Computed values

When BaInAsO [Pmc2_1] is calculated with r2SCAN+rVV10, the shortest In–O distance is 2.14 Å, the shortest Ba–O distance is 2.58 Å and the shortest In–As distance is 2.60 Å. We ran DFT-r2SCAN on CuPuSnS3 [P21/m] and found that its effective valence band density of states (300 K) is 7.9e+19 cm⁻³, its energy offset ΔE to the next same-spin valence band is 0.00 eV and its energy offset to the valence-band maximum of the other spin channel is 0.61 eV. When CsMnTe2 [C2/m] is calculated with DFT-HSE06, the calculated smallest valence-to-conduction band separation at the same k-point is 0.95 eV and the calculated energy gap including spin-orbit interaction is 0.25 eV. We ran DFT-r2SCAN on CsPbF3 [R3c] and found that its average Bader charge of Cs is 0.91 e, its average Bader charge of Pb is 1.56 e and its average Bader charge of F is -0.82 e. When A-site-ordered perovskite CaCu3Cr4O12 is calculated with r2SCAN+U, the magnetic moment per atom is 0.00 Bohr magnetons per atom. When La3Mg [I4/mmm] is calculated with DFT-r2SCAN, the nearest-neighbour La–La distance is 3.59 Å and the shortest La–Mg distance is 3.59 Å. When Sc13Mg3 [Amm2] is calculated with DFT-r2SCAN, the DOS(E_F) is 1.00 per eV per atom. When La6Sb2TeS3 [C2/m] is calculated with r2SCAN+rVV10, the S 3p contribution to N(E_F) in states per eV per S atom is 0.044. When Ca11AlSb9 [Iba2] is calculated with r2SCAN+rVV10, the b-axis hole effective mass is 0.45 mₑ, the hole eff. mass (a direction) is 0.53 mₑ and the hole effective mass along the c axis is 0.56 mₑ. We ran DFT-r2SCAN on SrMg16Al12 [I-43m] (remark: metallic, and in good metals electrons carry most of the heat) and found that its B/G is 2.00, its speed of longitudinal sound waves is 6.25 km/s, its transverse elastic wave velocity v_t is 3.42 km/s, its average elastic wave velocity v_m is 3.82 km/s, its θ_D is 417 K and its κ_min is 0.98 W/m-K. We ran DFT-r2SCAN on La8CuIn2 [C2/m] and found that its bulk modulus K is 38 GPa. We ran r2SCAN shifted to the HSE06 gap on Ho2S3 [P21/m] and found that its zero-frequency electronic refractive index is 2.45, its optical dielectric constant is 5.98, its refractive index n (λ = 589 nm) is 2.59, its long-wavelength refractive-index anisotropy is 0.030, its Δn(589 nm) is 0.045 and its photon energy at which the direct absorption coefficient reaches 1 μm⁻¹ is 3.06 eV.